1. MgNi₂Cu₃ [P6/mmm]: vdW-DF3-opt2 D(E) averaged from about 0.2 eV below to about 0.2 eV above E_F 0.501 states/eV per atom
2. Pt₂MgGa [P4/mmm], using the Pt₂AgGa cell parameters: r2SCAN D(E) averaged from about 0.2 eV below to about 0.2 eV above E_F 0.233 states/eV per atom
3. Sc₂RuPd [Fm3̄m]: LDA D(E) averaged from about 0.2 eV below to about 0.2 eV above E_F 0.386 states/eV per atom, average Fermi velocity 4.748 10⁵ m/s
4. In2SbSe [P4/mmm], on the lattice of In2SbTe: MS2 D(E) averaged from about 0.2 eV below to about 0.2 eV above E_F 0.381 states/eV per atom, average Fermi velocity 8.828 10⁵ m/s
5. ZrAgGe₂ [P4/nmm]: PBEsol D(E) averaged from about 0.2 eV below to about 0.2 eV above E_F 0.418 states/eV per atom, Hill shear modulus 68.60 GPa, Young's modulus E in the Hill approximation 173.3 GPa, second-order elastic constant C11 200.3 GPa, second-order elastic constant C12 103.4 GPa, second-order elastic constant C13 80.88 GPa
6. Ta₆WPt [I4/mmm]: r2SCAN D(E) averaged from about 0.2 eV below to about 0.2 eV above E_F 0.553 states/eV per atom
7. TiMo₂Nb₃C₃ [R3]: LDA D(E) averaged from about 0.2 eV below to about 0.2 eV above E_F 0.472 states/eV per atom
8. LaCo₃Pd₂ [Cmmm], ε_[010] = -2%, uniaxial: PBEsol D(E) averaged from about 0.2 eV below to about 0.2 eV above E_F 1.014 states/eV per atom, spin polarisation near the Fermi level -65.24 %, largest local magnetic moment (spin contribution) 1.567 μ_B, E(ε) − E(0) 3.424 meV atom⁻¹, longitudinal stress in uniaxial tension (+) or compression (−) -3.395 GPa
9. TaSe2 [P63/mmc]: r²SCAN+SOC D(E) averaged from about 0.2 eV below to about 0.2 eV above E_F 0.568 states/eV per atom
10. Mo₇Ir [Pm3̄]: LDA (remark: doubtful) D(E) averaged from about 0.2 eV below to about 0.2 eV above E_F 0.723 states/eV per atom
11. Zr3Mg2 [R-3m]: PBEsol D(E) averaged from about 0.2 eV below to about 0.2 eV above E_F 1.367 states/eV per atom, Hill shear modulus 22.19 GPa, Young's modulus E in the Hill approximation 60.82 GPa, second-order elastic constant C11 122.7 GPa, second-order elastic constant C12 67.45 GPa, second-order elastic constant C13 44.42 GPa
12. NbCo₂Zn [Fm3̄m], biaxial ε_∥ = +2.4%, (001) plane: optB88-vdW D(E) averaged from about 0.2 eV below to about 0.2 eV above E_F 0.774 states/eV per atom, average Fermi velocity 2.219 10⁵ m/s, spin polarisation near the Fermi level 25.53 %, largest local magnetic moment (spin contribution) 0.422 μ_B
13. Ti3WRu4 [P4/mmm]: HISS D(E) averaged from about 0.2 eV below to about 0.2 eV above E_F 0.292 states/eV per atom
14. ZrMoV₄ [F4̄3m]: PBEsol D(E) averaged from about 0.2 eV below to about 0.2 eV above E_F 1.442 states/eV per atom, Hill shear modulus 27.07 GPa, Young's modulus E in the Hill approximation 77.52 GPa, second-order elastic constant C11 213.9 GPa, second-order elastic constant C12 176.4 GPa, second-order elastic constant C44 34.61 GPa
15. HfZrSe2Te2 [P-3m1], +1% biaxial strain in the (0001) plane: LDA D(E) averaged from about 0.2 eV below to about 0.2 eV above E_F 0.250 states/eV per atom
16. CaYPt2 [Fm-3m]: HSE06 D(E) averaged from about 0.2 eV below to about 0.2 eV above E_F 0.357 states/eV per atom, average Fermi velocity 9.594 10⁵ m/s
17. Sc2SbTe [P4/mmm]: LDA+SOC D(E) averaged from about 0.2 eV below to about 0.2 eV above E_F 0.528 states/eV per atom, average Fermi velocity 5.059 10⁵ m/s
18. CsCoS₂ [Immm]: PBEsol D(E) averaged from about 0.2 eV below to about 0.2 eV above E_F 0.673 states/eV per atom, spin polarisation near the Fermi level -33.60 %, Hill shear modulus 8.50 GPa, Young's modulus E in the Hill approximation 22.75 GPa, largest local magnetic moment (spin contribution) 0.455 μ_B, VRH Poisson's ratio 0.338
19. InGaAsSb [R3m]: mBEEF D(E) averaged from about 0.2 eV below to about 0.2 eV above E_F 0.070 states/eV per atom
20. ZrPtSe₂Te₂ [P3m1]: TASK D(E) averaged from about 0.2 eV below to about 0.2 eV above E_F 0.108 states/eV per atom
21. Mg₆Pd₂Cu [P3̄m1]: r²SCAN+SOC D(E) averaged from about 0.2 eV below to about 0.2 eV above E_F 0.345 states/eV per atom
22. cubic titanium carbide, ε_[111] = +2%, uniaxial: HSE06 D(E) averaged from about 0.2 eV below to about 0.2 eV above E_F 0.102 states/eV per atom, E(ε) − E(0) 5.966 meV atom⁻¹, longitudinal stress in uniaxial tension (+) or compression (−) 9.890 GPa
23. Ti₃NbMoAl₃ [P4mm]: HSE12s D(E) averaged from about 0.2 eV below to about 0.2 eV above E_F 0.705 states/eV per atom
24. V₂Ru [P3̄m1]: LDA D(E) averaged from about 0.2 eV below to about 0.2 eV above E_F 0.585 states/eV per atom